Computed values

LAK on r2SCAN geometries gives an In atom (with a share of the trapped electrons; neighbours O at 2.12, 2.17, 2.24 and 2.29 Å; nearest metal Zn at 2.60 Å; 1.85 Å from the defect) at an O vacancy (charge 0; the missing O was bonded to 2 In, 1 Ga and 1 Zn; nearest metals Zn at 1.8 Å, In at 1.9 Å, In at 2.7 Å, Ga at 3.3 Å and Ga at 3.5 Å) in a-InGaZnO$_4$ obtained at a quenching rate of 270 K ps⁻¹ (remark: such values missed their lab check, which had only other elements; a learned potential made the glass; includes a lasting rearrangement of the glass) a ¹¹⁵In nuclear quadrupole coupling constant (C_Q) of -358 MHz and an asymmetry parameter η of the electric field gradient tensor of 0.48.
HSE06 on r2SCAN geometries predicts that an In atom (bonded to 5 O; 3.16 Å from the defect) at an O vacancy holding two H (charge 0; as two H on metals; the missing O was bonded to 4 In; nearest metals In at 2.1 Å, In at 2.4 Å, In at 2.7 Å, In at 2.8 Å and In at 3.5 Å) in amorphous In2O3 (remark: such values missed their lab check, which had only other elements; a learned potential made the glass; includes a lasting rearrangement of the glass) has a ¹¹⁵In nuclear quadrupole coupling constant (C_Q) of 266 MHz.
HSE06 on r2SCAN geometries gives an In atom (bonded to 6 O; to 5 O without the defect; 2.76 Å from the defect) at interstitial H (charge +1; as a hydroxyl; nearest metals Zn at 2.2 Å, Zn at 2.3 Å, In at 2.7 Å, In at 2.7 Å and In at 2.8 Å) in amorphous InGaZnO_x (In/Ga/Zn molar ratio 4/1/1) (remark: such values missed their lab check, which had only other elements; a learned potential made the glass; includes a lasting rearrangement of the glass) a ¹¹⁵In nuclear quadrupole coupling constant (C_Q) of 334 MHz.
r2SCAN gives an In atom (bonded to 6 O; 3.92 Å from the defect) at an O vacancy holding one H (charge +1; as H on metal; the missing O was bonded to 1 In, 1 Ga and 1 Zn; nearest metals Ga at 1.8 Å, In at 2.1 Å, Zn at 2.4 Å, In at 3.2 Å and Zn at 3.3 Å) in amorphous In-Ga-Zn oxide (In:Ga:Zn = 4:2:3) (remark: such values missed their lab check, which had only other elements; a learned potential made the glass) a ¹¹⁵In nuclear quadrupole coupling constant (C_Q) of 188 MHz and an asymmetry parameter η of the electric field gradient tensor of 0.78.
r2SCAN gives an In atom (bonded to 6 O; to 5 O without the defect; 3.92 Å from the defect) at interstitial H (charge -1; as H on metal; nearest metals Ga at 1.5 Å, In at 2.3 Å, In at 2.5 Å, In at 3.3 Å and Ga at 3.4 Å) in amorphous In-Ga oxide (In:Ga = 3:1) (remark: such values missed their lab check, which had only other elements; a learned potential made the glass; usually not the lowest form at this charge; includes a lasting rearrangement of the glass) a ¹¹⁵In nuclear quadrupole coupling constant (C_Q) of -291 MHz and an asymmetry parameter η of the electric field gradient tensor of 0.39.
HSE06 on r2SCAN geometries predicts that an In atom (bonded to 6 O; 3.63 Å from the defect) at interstitial H (charge +1; as a hydroxyl; nearest metals Ga at 2.4 Å, In at 2.4 Å, Ga at 2.6 Å, Ga at 2.6 Å and In at 2.8 Å) in amorphous In-Ga oxide (In:Ga = 2:1) (remark: such values missed their lab check, which had only other elements; a learned potential made the glass; includes a lasting rearrangement of the glass) has a ¹¹⁵In nuclear quadrupole coupling constant (C_Q) of 205 MHz.
LAK on r2SCAN geometries predicts that an In atom (with a share of the trapped electrons; neighbours O at 2.16, 2.17 and 2.38 Å; nearest metal Zn at 2.71 Å; 5.19 Å from the defect) at interstitial H (charge -1; as a hydroxyl; nearest metals In at 2.5 Å, In at 2.7 Å, Zn at 2.8 Å, Zn at 2.8 Å and In at 2.9 Å) in amorphous InGaZnO_x (In/Ga/Zn molar ratio 2/1/1) (remark: such values missed their lab check, which had only other elements; a learned potential made the glass; the structure isn't a minimum in HSE06; metals trap two of the electrons, and in HSE06 such forms are almost never as stable as charge +1; includes a lasting rearrangement of the glass) has a ¹¹⁵In nuclear quadrupole coupling constant (C_Q) of 389 MHz and an asymmetry parameter η of the electric field gradient tensor of 0.80.
HSE06 on r2SCAN geometries predicts that an In atom (neighbours O at 2.08, 2.11, 2.21 and 2.39 Å; H at 1.80 Å; nearest metal Ga at 3.29 Å; 1.8 Å from the defect) at interstitial H (charge -1; as H on metal; nearest metals In at 1.8 Å, In at 2.7 Å, In at 2.7 Å, In at 3.1 Å and In at 3.1 Å) in amorphous In-Ga-Zn oxide (In:Ga:Zn = 10:1:1) (remark: such values missed their lab check, which had only other elements; a learned potential made the glass; usually not the lowest form at this charge) has a ¹¹⁵In nuclear quadrupole coupling constant (C_Q) of -292 MHz and an asymmetry parameter η of the electric field gradient tensor of 0.60.
HSE06 on r2SCAN geometries gives an In atom (bonded to 5 O; 3.61 Å from the defect) at interstitial H (charge +1; as a hydroxyl; nearest metals Zn at 2.2 Å, Zn at 2.5 Å, Zn at 2.5 Å, In at 2.7 Å and Zn at 3.1 Å) in amorphous In-Ga-Zn oxide (In:Ga:Zn = 1:1:2) (remark: such values missed their lab check, which had only other elements; a learned potential made the glass) a ¹¹⁵In nuclear quadrupole coupling constant (C_Q) of 171 MHz.
HSE06 on r2SCAN geometries gives an In atom (with a share of the trapped electrons; neighbours O at 2.30, 2.31, 2.53 and 2.61 Å; nearest metal In at 2.99 Å; 3.05 Å from the defect) at interstitial H (charge -1; as a hydroxyl; nearest metals Ga at 2.4 Å, In at 2.4 Å, Zn at 2.5 Å, Zn at 2.7 Å and In at 3.1 Å) in amorphous In-Ga-Zn oxide (In:Ga:Zn = 2:2:1) (remark: such values missed their lab check, which had only other elements; a learned potential made the glass; metals trap two of the electrons, and in HSE06 such forms are almost never as stable as charge +1; includes a lasting rearrangement of the glass) a ¹¹⁵In nuclear quadrupole coupling constant (C_Q) of 175 MHz and an asymmetry parameter η of the electric field gradient tensor of 0.56.
HSE06 on r2SCAN geometries gives an In atom (with a share of the trapped electrons; neighbours O at 2.05, 2.14, 2.15 and 2.37 Å; nearest metal In at 2.82 Å; 5.1 Å from the defect) at interstitial H (charge -1; as a hydroxyl; nearest metals Zn at 2.3 Å, In at 2.4 Å, In at 2.7 Å, In at 2.8 Å and In at 3.0 Å) in amorphous InGaZnO_x (In/Ga/Zn molar ratio 3/1/2) (remark: such values missed their lab check, which had only other elements; a learned potential made the glass; metals trap two of the electrons, and in HSE06 such forms are almost never as stable as charge +1; includes a lasting rearrangement of the glass) a ¹¹⁵In nuclear quadrupole coupling constant (C_Q) of -366 MHz and an asymmetry parameter η of the electric field gradient tensor of 0.22.
HSE06 on r2SCAN geometries predicts that an In atom (bonded to 6 O; 3.89 Å from the defect) at an O vacancy (charge +2; the missing O was bonded to 1 In, 1 Ga and 2 Zn; nearest metals Zn at 2.0 Å, Zn at 2.3 Å, In at 2.6 Å, Ga at 2.9 Å and Ga at 3.2 Å) in amorphous In-Ga-Zn oxide (In:Ga:Zn = 5:1:3) (remark: such values missed their lab check, which had only other elements; a learned potential made the glass; includes a lasting rearrangement of the glass) has a ¹¹⁵In nuclear quadrupole coupling constant (C_Q) of -150 MHz.
LAK on r2SCAN geometries predicts that an In atom (bonded to 5 O; 3.84 Å from the defect) at interstitial H (charge -1; as H on metal; nearest metals In at 1.9 Å, In at 2.1 Å, In at 3.6 Å, In at 3.7 Å and In at 3.8 Å) in non-crystalline In-Zn oxide of metal composition In:Zn = 2:1 (remark: such values missed their lab check, which had only other elements; a learned potential made the glass; usually not the lowest form at this charge) has a ¹¹⁵In nuclear quadrupole coupling constant (C_Q) of 248 MHz.